Calculated properties

At the r2SCAN+rVV10 level, 1T-ZrTe2 in P-3m1, no. 164 shows a DOS within ~0.4 eV of E_F of 0.247 states/eV per atom.
According to rVV10, GeS in P21/m, no. 11 has a DOS within ~0.4 eV of E_F of 0.115 states/eV per atom and a Γ-point frequency of the computational cell's topmost phonon branch of 392.7 1/cm.
According to rev-vdW-DF2, NiRhPt4Al6 in I4/mmm has a DOS within ~0.4 eV of E_F of 0.367 states/eV per atom.
At the r2SCAN+D3(BJ)-ATM level, Al2RhRu2Ti in P2/m, no. 10 shows a DOS within ~0.4 eV of E_F of 0.399 states/eV per atom.